First-principles data

crystal; space group; method; formation energy [eV/atom]
Ni2FeGe2; #8; r2SCAN; -0.2
TaSrSO7; #1; r2SCAN; -2.5